the gas-phase ligand exchange Rh(EtCp)(CO)2 + AlCl3 → RhCl(CO)2 + Al(EtCp)Cl2; transition-state theory with Eckart tunneling on ωB97M-V//ωB97X-D3(BJ) (remark: not checked against measurements; in ωB97M-V at 300 °C it's limited by the products' separation, so only an upper bound); log10 of the reaction probability per collision (100 °C, high-pressure limit) -19.4; log10 of the reaction probability per collision (200 °C, high-pressure limit) -15.1; log10 of the reaction probability per collision (300 °C, high-pressure limit) -12.3; log10 of the reaction probability per collision (400 °C, high-pressure limit) -10.3
the second intermediate in the aqueous cleavage of the Si-Ge bond of Si(GeH3)(SiH3)(OH)-GeH3 (a cluster model of SiGe) by F⁻, 3 further explicit waters, etchant at 1 mol/L, associative path; at this point: with the bond broken and a new group on the center; ωB97M-V/SMD//B3LYP-D4; Si-Ge Wiberg bond order (bond to the leaving group) 0.19; intrinsic atomic orbital charge on the central Si 1.09 e; intrinsic atomic orbital charge on the leaving Ge -0.30 e; Si-F Wiberg bond order (new bond) 0.54
α-quartz SiO2 (P3221), C on Si's site next to interstitial Na, charge 0, spin 1/2, about C1 symmetry, nucleus: Si with 4 O at 1.60 to 1.65 Å, 2.65 Å from the atom with the most spin; hybrid DFT (HSE06) (remark: the isotropic part lacks core polarization); principal ²⁹Si hyperfine value (smallest in size) -16.0 MHz; principal ²⁹Si hyperfine value (middle in size) -16.1 MHz; principal ²⁹Si hyperfine value (largest in size) -22.1 MHz
diamond-cubic Ge (Fd-3m), Ga on Ge's site next to interstitial O, at the measured lattice, charge -1, atom: Ge with 1 O at 1.81 Å, 1 Ga at 2.41 Å and 2 Ge at 2.42 Å, 1.8 Å from the defect; r²SCAN ΔSCF (remark: such values missed their lab check; one k-point can split like atoms by about 0.3 eV; it made Ge-O's shifts about four times too small); core-level Ge 2p binding-energy shift (relative to the perfect crystal) -0.34 eV